1. HfGe<sub>2</sub>SiO<sub>8</sub> (Pm), neutral point defect V<sub>Ge</sub> (site 1 of 2), 48-atom supercell, referenced to the pure elements: GGA-PBEsol (remark: doubtful) E<sub>f</sub> 11.47 eV
2. Sr2RuFeO6 (C2/m), neutral Ru vacancy, 40-atom cell, from the pure elements: r2SCAN+rVV10 (remark: doubtful: it includes the strain energy of another functional's geometry) E<sub>f</sub> 5.25 eV
3. Zr2Br3Cl3 (P-62m), neutral Zr-on-Br antisite, 24-atom cell, from the pure elements: r2SCAN+D3(BJ)+SOC E<sub>f</sub> 5.49 eV
4. NaSr4B3N6 (Im-3m), neutral N vacancy, 28-atom cell, from the pure elements: SCAN+rVV10 (remark: doubtful: it includes the strain energy of another functional's geometry) E<sub>f</sub> 4.42 eV
5. Sc3Pt2Au (P4/mmm), neutral Pt vacancy, 24-atom cell, from the pure elements: GGA-PBEsol E<sub>f</sub> 2.59 eV
6. CaB<sub>2</sub>N<sub>4</sub>H<sub>16</sub> (C2/m), neutral point defect B<sub>N</sub>, 69-atom supercell, referenced to the pure elements: HSE06+D3(BJ) (remark: doubtful: it includes the strain energy of another functional's geometry) E<sub>f</sub> 0.32 eV
7. WMoS<sub>3</sub>Se (Imm2), neutral point defect V<sub>Mo</sub> (site 2 of 2), 24-atom supercell, referenced to the pure elements: SevenNet-0+D3(BJ) (machine-learned potential) E<sub>f</sub> 5.67 eV
8. Be17Ta2 (R-3m), neutral Ta vacancy, 38-atom cell, Be-rich: r²SCAN E<sub>f</sub> 1.79 eV
9. ordered Ga<sub>0.75</sub>Al<sub>0.25</sub>As (R3m), neutral point defect V<sub>Al</sub> (site 1 of 2), 48-atom supercell, referenced to the pure elements: HSE (remark: doubtful: it includes the strain energy of another functional's geometry) E<sub>f</sub> 4.80 eV
10. K3ReC4N4O2 (P-1), neutral C vacancy (site 2 of 2), 28-atom cell, from the pure elements: vdW-DF2 (remark: doubtful: it includes the strain energy of another functional's geometry) E<sub>f</sub> 1.58 eV
11. Ga<sub>3</sub>B<sub>5</sub>N<sub>4</sub>As<sub>4</sub> (Cm), neutral point defect V<sub>N</sub> (site 1 of 4), 32-atom supercell, referenced to the pure elements: rMS-RPBEl (remark: doubtful: it includes the strain energy of another functional's geometry) E<sub>f</sub> 1.46 eV
12. ordered Hf<sub>0.6</sub>Ti<sub>0.4</sub>Se<sub>2</sub> (P-3m1), neutral point defect V<sub>Hf</sub> (site 1 of 2), 45-atom supercell, referenced to the pure elements: r2SCAN+D3(BJ) E<sub>f</sub> 8.09 eV
13. In<sub>5</sub>SnSb<sub>3</sub>Te (P1), neutral point defect V<sub>Sb</sub> (site 1 of 3), 30-atom supercell, referenced to the pure elements: rev-vdW-DF2 (remark: doubtful: it includes the strain energy of another functional's geometry) E<sub>f</sub> 1.40 eV
14. tetragonal Mg<sub>2</sub>CoH<sub>5</sub>, neutral point defect V<sub>H</sub> (site 2 of 2), 32-atom supercell, referenced to the pure elements: DFT-LDA (remark: doubtful: it includes the strain energy of another functional's geometry) E<sub>f</sub> 1.37 eV
15. TiSi<sub>3</sub>TaC<sub>5</sub> (P3m1), neutral point defect Li<sub>i</sub>, 40-atom supercell, referenced to the pure elements: DFT-LDA (remark: doubtful: it includes the strain energy of another functional's geometry) E<sub>f</sub> 0.23 eV
16. Zr<sub>3</sub>Ta<sub>4</sub>C<sub>7</sub> (P1), neutral point defect V<sub>C</sub> (site 3 of 7), 42-atom supercell, referenced to the pure elements: HSE (remark: doubtful: it includes the strain energy of another functional's geometry) E<sub>f</sub> 0.52 eV